Q: What does HSE06 give for the Sb_Si–V_Si pair in c-silicon (charge -2, spin 1/2, about D3d symmetry, nucleus: Si with 3 Si at 2.34 to 2.39 Å and 1 Sb at 2.82 Å, with the most spin, mean of 6 alike) (remark: probably depends on the cell's size; sensitive to the k-mesh)?
A: The net spin on the atom (in its Voronoi cell) is 0.075 electrons, the net s spin on the atom (in its PAW sphere) is 0.006 electrons, the net p spin on the atom (in its PAW sphere) is 0.021 electrons and the net d spin on the atom (in its PAW sphere) is 0.001 electrons.